Within r²SCAN, a Zn atom (bonded to 5 O; 3.55 Å from the defect) at an O vacancy holding one H (charge +1; as H on metal; the missing O was bonded to 2 In and 1 Zn; nearest metals In at 2.0 Å, In at 2.1 Å, Zn at 2.2 Å, Zn at 3.1 Å and Ga at 3.2 Å) in low-density a-InGaZnO4 model with ρ = 5.24 g·cm⁻³ (remark: not checked against measurements; a learned potential made the glass; without the cell's charged background, about 0.2 eV higher per unit of positive charge; with the core hole its sign may differ) is found to have a Zn 1s XPS binding energy shift (initial-state approximation) referenced to the mean of all Zn sites in the defect-free film of 0.11 eV and an initial-state zinc 1s core-electron binding energy minus that of the same atom without the defect of -0.03 eV.